Simulation summary

Within DFT-PBEsol, the BaIrIn₂(110) surface (Cmcm) (film 12.3 angstroms in thickness) is found to have an E_vac − EF of 3.93 eV.